Simulation summary

1. rock-salt magnesium monoxide, Mg-site Sc (Sc_Mg), charge 0, spin 1/2, about D4h symmetry, nucleus: Mg with 6 O at 2.10 to 2.11 Å, 2.98 Å from the atom with the most spin, mean of 4 alike: r²SCAN on HSE06 geometries (remark: a mean over unlike nuclei or directions; another electronic state than HSE06's; not a gapped ground state in this method; the isotropic part lacks core polarization) isotropic hyperfine constant a(²⁵Mg) -1.92 MHz, ²⁵Mg axial hyperfine parameter b (A∥ = a + 2b) -0.12 MHz